Q: What does r2SCAN give for LaY$_2$Cu$_2$ (P4/mbm)?
A: The ρλ figure of merit along the worst transport axis is 13.5 ×10⁻¹⁶ Ω m².

Task: estimate the r2SCAN result for ZrRhCu (Cmcm).
Answer: ρλ figure of merit along the worst transport axis 15.5 ×10⁻¹⁶ Ω m²

Task: estimate the r2SCAN result for Ga5Sn4 (I4/mmm).
Answer: ρλ figure of merit along the worst transport axis 7.44 ×10⁻¹⁶ Ω m²

Task: estimate the r2SCAN result for Cu$_{15}$AuAl$_4$ (P4/mmm).
Answer: ρλ figure of merit along the worst transport axis 9.46 ×10⁻¹⁶ Ω m²

Q: What does r2SCAN give for Fe$_2$Co$_2$Pt$_3$ (Cmmm)?
A: The ρλ figure of merit along the worst transport axis is 19.8 ×10⁻¹⁶ Ω m² and the degree of transport spin polarisation is 54 %.

Q: What does r2SCAN give for HfRh$_3$Al$_2$ (P4/mmm)?
A: The ρλ figure of merit along the worst transport axis is 15.8 ×10⁻¹⁶ Ω m².

Task: estimate the r2SCAN result for VCoRhGe (I-4m2).
Answer: ρλ figure of merit along the worst transport axis 26.0 ×10⁻¹⁶ Ω m² and degree of transport spin polarisation 27 %

Task: estimate the r2SCAN result for FeSn (C2/m).
Answer: ρλ figure of merit along the worst transport axis 24.8 ×10⁻¹⁶ Ω m² and degree of transport spin polarisation 59 %